{"compound": "Cs2Se", "space_group": "Fdd2, orthorhombic", "method": "rev-vdW-DF2", "volume [A^3/atom]": 46.5}
{"compound": "Cs2AgF5", "space_group": "P4/mmm, tetragonal", "method": "r2SCAN meta-GGA", "volume [A^3/atom]": 22.7}